- the gas-phase reaction In(nBu)Cl2 → InCl2 + nBu: a collision-limit estimate on PBE0-D3(BJ) (remark: not checked against measurements) log10(k∞,max/s⁻¹) at 200 °C -6.9, log10(k∞,max/s⁻¹) at 300 °C -2.2, log10(k∞,max/s⁻¹) at 400 °C 1.1
- gas-phase reaction [BH2(SMe)]2 → 2 BH2(SMe): a collision-limit estimate on ωB97M-V//PBE0-D3(BJ) (remark: not checked against measurements) log10(k∞,max/s⁻¹) at 200 °C 10.5, log10(k∞,max/s⁻¹) at 300 °C 12.0, log10(k∞,max/s⁻¹) at 400 °C 13.0
- gas-phase reaction Pb(OH)3 → Pb(OH)2 + OH: a collision-limit estimate on r2SCAN-D4//PBE0-D3(BJ) (remark: not checked against measurements) log10(k∞,max/s⁻¹) at 200 °C 4.7, log10(k∞,max/s⁻¹) at 300 °C 6.7, log10(k∞,max/s⁻¹) at 400 °C 8.2
- gas-phase reaction Sc(MeCp)3 → Sc(MeCp)2 + MeCp: a collision-limit estimate on ωB97M-V//PBE0-D3(BJ) (remark: not checked against measurements) log10(k∞,max/s⁻¹) at 200 °C -10.9, log10(k∞,max/s⁻¹) at 300 °C -5.3, log10(k∞,max/s⁻¹) at 400 °C -1.4